With r2SCAN meta-GGA, we obtain for Ti3NiIr2Zn2Al (space group Amm2, #38) a net spin magnetisation including spin-orbit coupling of 0.08 μB per formula unit.

With r2SCAN meta-GGA, we obtain for Nb3P6TeO24 (space group R3, #146) a net spin magnetisation including spin-orbit coupling of 0.99 μB per formula unit.

Calculations on ScTa5Ru6 (space group Cmmm, #65) with r2SCAN meta-GGA yield a net spin magnetisation including spin-orbit coupling of 1.51 μB per formula unit.

Calculations on Sr2CaBiO6 (space group C2/m) with r2SCAN meta-GGA yield a net spin magnetisation including spin-orbit coupling of 1.00 μB per formula unit.

With r²SCAN+U, we obtain for Li4Ni3SnO8 (space group C2/m, #12) a net spin magnetisation including spin-orbit coupling of 4.00 μB per formula unit.

With r2SCAN meta-GGA, we obtain for Zr5Au4In (space group P4/mmm, #123) a net spin magnetisation including spin-orbit coupling of 0.20 μB per formula unit.

With r2SCAN meta-GGA, we obtain for M6C-type W3Fe3C a net spin magnetisation including spin-orbit coupling of 7.64 μB per formula unit.

With r2SCAN meta-GGA, we obtain for Ba3SrAu (space group Cm) a net spin magnetisation including spin-orbit coupling of 0.21 μB per formula unit.

Calculations on Y10Ga3Sb3 (space group P-62m) with r2SCAN meta-GGA yield a net spin magnetisation including spin-orbit coupling of 1.18 μB per formula unit.

Calculations on MgFe2PaO6 (space group R3) with r²SCAN+U yield a net spin magnetisation including spin-orbit coupling of 1.00 μB per formula unit.

Calculations on La10Sn3Te3 (space group P-62m, #189) with r2SCAN meta-GGA yield a net spin magnetisation including spin-orbit coupling of 3.42 μB per formula unit.

With r2SCAN meta-GGA, we obtain for Y6ZnSn2 (space group P-62m, #189) a net spin magnetisation including spin-orbit coupling of 4.30 μB per formula unit.